DFT results

When the initial uptake of tricarbonyl(cycloheptatriene)molybdenum after the inhibitor butanal (100 Pa; a full layer wherever it stays) on pristine Mo(110) compared with an amorphous Si3N4 surface carrying 4.3 NH2 and 4.3 NH groups per nm² (precursor pressure of 10 Pa) is calculated with transition-state theory on r²SCAN+rVV10 (no better than guessing on published processes) (remark: this method missed its lab check on sticking probabilities; first steps on ideal surfaces, not a film's selectivity; one patch of a glass that a learned potential made; the slab has a lower form; this approach missed its lab check on selectivity; uptake on Mo(110) may be too low), the log10 of the uptake rate on Mo(110) over that on Si3N4 (150 °C) is -35.7, the log10 of the uptake rate on Mo(110) over that on Si3N4 (250 °C) is -29.4 and the log10 of the uptake rate on Mo(110) over that on Si3N4 (350 °C) is -25.1.